Computed values

The band of the antisymmetric Si-C stretch of CH3 bonded to Si (mixed with the rock of CH3 bonded to Si; the lower in wavenumber of 2 such; one mode per cell) at the reacting site after the step SiMe3Cl → SiMe3* + Cl* on p(2×2) asymmetric-dimer phase of bare Si(100) (1.2 nm² cell) was studied in r2SCAN+rVV10 (remark: the product may have lower forms), where its harmonic normal-mode frequency equals 690 cm^-1 and its vibrational wavenumber in the harmonic approximation with hydrogen exchanged for deuterium equals 544 cm^-1.
The band of the bend of OH bonded to two Zn (mixed with the bend of OH bonded to Ga and In; the lower in wavenumber of 2 such; one mode per cell) at the reacting site before the step O-H* + O-SiH2(NEt2)* → (O)2SiH2* + HNEt2 (earlier: SiH2(NEt2)2 binds at O-H and loses NEt2 as HNEt2) on amorphous InGaZnO4 with 6.9 OH per nm² (1.2 nm² cell) was studied in rev-vdW-DF2 (remark: such values missed their lab check in r2SCAN+rVV10; one small patch, and a learned potential made the glass), where its harmonic normal-mode frequency equals 719 cm^-1.